DFT results

Q: What does scalar-relativistic r²SCAN give for a pair of neutral Pd and Cs atoms in vacuum (lowest electronic state found, spin-unrestricted)?
A: The net number of unpaired spins at a separation of 0.35 Å is 1, the net number of unpaired spins at a separation of 0.4 Å is 1, the net number of unpaired spins at a separation of 0.45 Å is 1, the net number of unpaired spins at a separation of 0.5 Å is 1, the net number of unpaired spins at a separation of 0.6 Å is 3 and the net number of unpaired spins at a separation of 0.7 Å is 3.

Task: estimate the scalar-relativistic r²SCAN result for an isolated pair of neutral Cr and Hf atoms (lowest electronic state found, spin-unrestricted).
Answer: net number of unpaired spins at a separation of 1.3 Å 0.00, net number of unpaired spins at a separation of 1.4 Å 0.00, net number of unpaired spins at a separation of 1.5 Å 2 and net number of unpaired spins at a separation of 1.6 Å 2

Task: estimate the scalar-relativistic r²SCAN result for a pair of neutral Y and Au atoms in vacuum (lowest electronic state found, spin-unrestricted) (remark: spin-contaminated, so the true ground state's may differ).
Answer: net number of unpaired spins at a separation of 1.8 Å 0.00, net number of unpaired spins at a separation of 2 Å 0.00 and net number of unpaired spins at a separation of 2.2 Å 0.00

Q: What does scalar-relativistic r²SCAN give for an isolated pair of neutral Sb and Au atoms (lowest electronic state found, spin-unrestricted)?
A: The net number of unpaired spins at a separation of 0.4 Å is 2, the net number of unpaired spins at a separation of 0.45 Å is 0.00, the net number of unpaired spins at a separation of 0.5 Å is 0.00, the net number of unpaired spins at a separation of 0.6 Å is 2, the net number of unpaired spins at a separation of 0.7 Å is 0.00 and the net number of unpaired spins at a separation of 0.8 Å is 0.00.

Q: What does scalar-relativistic MP2 give for an isolated pair of neutral Ne and Xe atoms (lowest electronic state found, spin-unrestricted) (remark: unlike r2SCAN's)?
A: The net number of unpaired spins at a separation of 0.2 Å is 0.00.

Q: What does scalar-relativistic MP2 give for an isolated pair of neutral V and Sr atoms (lowest electronic state found, spin-unrestricted) (remark: unlike r2SCAN's)?
A: The net number of unpaired spins at a separation of 1.4 Å is 1, the net number of unpaired spins at a separation of 1.5 Å is 1 and the net number of unpaired spins at a separation of 1.6 Å is 3.

Task: estimate the scalar-relativistic r²SCAN result for a pair of neutral I and Cs atoms in vacuum (lowest electronic state found, spin-unrestricted).
Answer: net number of unpaired spins at a separation of 2.8 Å 0.00

Q: What does scalar-relativistic MP2 give for a pair of neutral H and Sc atoms in vacuum (lowest electronic state found, spin-unrestricted) (remark: unlike r2SCAN's)?
A: The net number of unpaired spins at a separation of 0.3 Å is 0.00, the net number of unpaired spins at a separation of 0.35 Å is 0.00 and the net number of unpaired spins at a separation of 1.4 Å is 0.00.

Task: estimate the scalar-relativistic r²SCAN result for a pair of neutral H and K atoms in vacuum (lowest electronic state found, spin-unrestricted) (remark: spin-contaminated, so the true ground state's may differ).
Answer: net number of unpaired spins at a separation of 0.1 Å 0.00, net number of unpaired spins at a separation of 0.125 Å 0.00, net number of unpaired spins at a separation of 0.15 Å 0.00, net number of unpaired spins at a separation of 0.3 Å 0.00, net number of unpaired spins at a separation of 0.35 Å 0.00 and net number of unpaired spins at a separation of 0.5 Å 0.00

Q: What does scalar-relativistic r²SCAN give for a pair of neutral As and Pb atoms in vacuum (lowest electronic state found, spin-unrestricted)?
A: The net number of unpaired spins at a separation of 1.5 Å is 1, the net number of unpaired spins at a separation of 1.6 Å is 1, the net number of unpaired spins at a separation of 1.8 Å is 1, the net number of unpaired spins at a separation of 2 Å is 1 and the net number of unpaired spins at a separation of 2.2 Å is 1.

Task: estimate the scalar-relativistic r²SCAN result for a pair of neutral As and Y atoms in vacuum (lowest electronic state found, spin-unrestricted).
Answer: net number of unpaired spins at a separation of 0.7 Å 2, net number of unpaired spins at a separation of 0.8 Å 2, net number of unpaired spins at a separation of 0.9 Å 2, net number of unpaired spins at a separation of 1 Å 2, net number of unpaired spins at a separation of 1.1 Å 2 and net number of unpaired spins at a separation of 1.2 Å 2

Q: What does scalar-relativistic r²SCAN give for a pair of neutral He and Sn atoms in vacuum (lowest electronic state found, spin-unrestricted)?
A: The net number of unpaired spins at a separation of 0.35 Å is 2, the net number of unpaired spins at a separation of 0.4 Å is 2, the net number of unpaired spins at a separation of 0.45 Å is 2, the net number of unpaired spins at a separation of 0.5 Å is 2, the net number of unpaired spins at a separation of 0.6 Å is 2 and the net number of unpaired spins at a separation of 0.7 Å is 2.